| compound | case | theory | remark | result |
|---|---|---|---|---|
| amorphous SiO$_{2}$ film surface with an areal OH density of 4.1/nm² | reaction [C5H9O2]* + Ru(tmm)(CO)3 → [C5H9O2]Ru(tmm)(CO)2* + CO (Ru(tmm)(CO)3 = tricarbonyl(trimethylenemethane)ruthenium) at a full inhibitor layer of pivalic acid (bound by tBuCOOH + OH* → C5H9O2* + H2O; 2.8 per nm²), less one molecule per cell,, surface cell area 1.45 nm², p = 10 Pa | transition-state theory on rev-vdW-DF2//r2SCAN+rVV10 | not checked against measurements; an unconfirmed saddle; one patch of a glass that a learned potential made; the slab has a lower form; with estimated vibrations | log10 of the net rate per site in s⁻¹, ignoring competing reactions (150 °C) -15.0; log10 of the net rate per site in s⁻¹, ignoring competing reactions (250 °C) -12.3; log10 of the net rate per site in s⁻¹, ignoring competing reactions (350 °C) -10.4 |
| clean Ru(0001) surface | reaction [C2H3O2]* + Ru(cymene)(chd) → [C2H3O2]Ru(cymene)* + chd (Ru(cymene)(chd) = (1,3-cyclohexadiene)(p-cymene)ruthenium) at a full inhibitor layer of acetic acid (bound by AcOH → C2H3O2* + ½ H2; 7.6 per nm²), surface cell area 1.57 nm², p = 10 Pa | transition-state theory on rev-vdW-DF2//r2SCAN+rVV10 | not checked against measurements; a spectator ligand has slipped on or left its metal; from a constrained structure, not a true saddle; the constraint may raise the top; with estimated vibrations | log10 of the net rate per site in s⁻¹, ignoring competing reactions (150 °C) -35.4; log10 of the net rate per site in s⁻¹, ignoring competing reactions (250 °C) -28.9; log10 of the net rate per site in s⁻¹, ignoring competing reactions (350 °C) -24.5 |
| amorphous Si$_{3}$N$_{4}$ with 4.3×10¹⁴ cm⁻² NH$_{2}$ and 4.3×10¹⁴ cm⁻² NH | reaction N-[C2H6ClSi]* + Ru(EtCp)2 → N-Ru(EtCp)* + [C2H6ClSi]EtCp (Ru(EtCp)2 = bis(ethylcyclopentadienyl)ruthenium) at a full inhibitor layer of dichlorodimethylsilane (bound by SiMe2Cl2 + H* → SiC2H6Cl* + HCl; 2.6 per nm²), less one molecule per cell,, surface cell area 1.16 nm², p = 10 Pa | transition-state theory on rev-vdW-DF2//r2SCAN+rVV10 | not checked against measurements; from a constrained structure, not a true saddle; its edge-sharing tetrahedra may be unusually reactive; one patch of a glass that a learned potential made; the final products' energy is unknown; the slab has a lower form; with estimated vibrations | log10 of the net rate per site in s⁻¹, ignoring competing reactions (150 °C) -61.8; log10 of the net rate per site in s⁻¹, ignoring competing reactions (250 °C) -50.2; log10 of the net rate per site in s⁻¹, ignoring competing reactions (350 °C) -42.4 |
| amorphous Al$_{2}$O$_{3}$ film surface with an areal OH density of 7.2/nm² | reaction O-H* + SiMe2(C2H4CF3)(NMe2) → O-SiMe2(C2H4CF3)* + HNMe2 (SiMe2(C2H4CF3)(NMe2) = (dimethylamino)dimethyl(3,3,3-trifluoropropyl)silane), surface cell area 1.11 nm², p = 10 Pa | transition-state theory on HSE06-D3(BJ)//r2SCAN+rVV10 | r2SCAN+rVV10 missed its lab check on sticking probabilities; a higher saddle may lie on the way; one patch of a glass that a learned potential made; the saddle covers only part of the step; the slab has a lower form | log10 of the net rate per site in s⁻¹, ignoring competing reactions (150 °C) -1.0; log10 of the net rate per site in s⁻¹, ignoring competing reactions (250 °C) -1.9; log10 of the net rate per site in s⁻¹, ignoring competing reactions (350 °C) -2.4; log10 of the net rate per site in s⁻¹, ignoring competing reactions (450 °C) -2.9 |
| clean W(110) surface | reaction Mo(NtBu)2(NMe2)2 → Mo(NtBu)(NMe2)2* + NtBu* (Mo(NtBu)2(NMe2)2 = bis(tert-butylimido)bis(dimethylamido)molybdenum) at a full inhibitor layer of acetic acid (bound by AcOH → C2H3O2* + ½ H2; 7.4 per nm²), less one molecule per cell,, surface cell area 1.48 nm², p = 10 Pa | transition-state theory on rev-vdW-DF2//r2SCAN+rVV10 | not checked against measurements; a surface atom is drawn up, over an unknown barrier; from a constrained structure, not a true saddle; the final products' energy is unknown; the inhibitors move aside, over an unknown barrier; with estimated vibrations | log10 of the net rate per site in s⁻¹, ignoring competing reactions (150 °C) -103.5; log10 of the net rate per site in s⁻¹, ignoring competing reactions (250 °C) -85.0; log10 of the net rate per site in s⁻¹, ignoring competing reactions (350 °C) -72.4 |
| amorphous HfO2 with 6.7 OH per nm² | reaction O-[C4H12NSi]* + Hf(NEtMe)4 → O-Hf(NEtMe)3* + [C4H12NSi]NEtMe (Hf(NEtMe)4 = tetrakis(ethylmethylamido)hafnium) at a full inhibitor layer of bis(dimethylamino)dimethylsilane (bound by SiMe2(NMe2)2 + H* → SiC4H12N* + C2H7N; 1.7 per nm²), less one molecule per cell,, 1.19 nm² cell, gas at 10 Pa | transition-state theory on optB88-vdW//r2SCAN+rVV10 | not checked against measurements; crowded by its periodic images; from a constrained structure, not a true saddle; one patch of a glass that a learned potential made; with estimated vibrations | log10 of the net rate per site in s⁻¹, ignoring competing reactions (150 °C) -7.9; log10 of the net rate per site in s⁻¹, ignoring competing reactions (250 °C) -4.8; log10 of the net rate per site in s⁻¹, ignoring competing reactions (350 °C) -4.7 |
| clean Cu(100) surface | reaction H2 → H* + H*, surface cell area 1.01 nm², p = 10 Pa | transition-state theory on rev-vdW-DF2//r2SCAN+rVV10 | r2SCAN+rVV10 missed its lab check on barriers; assumes that the H is carried off | log10 of the net rate per site in s⁻¹, ignoring competing reactions (150 °C) -1.6; log10 of the net rate per site in s⁻¹, ignoring competing reactions (250 °C) -0.8; log10 of the net rate per site in s⁻¹, ignoring competing reactions (350 °C) -0.1; log10 of the net rate per site in s⁻¹, ignoring competing reactions (450 °C) 0.3 |